DD-r2SCANH with spin-orbit coupling predicts that ordered Cs0.5Li0.5Br (No. 129) has a DD-r²SCANH direct–fundamental gap difference Eg,dir − Eg of 0.16 eV.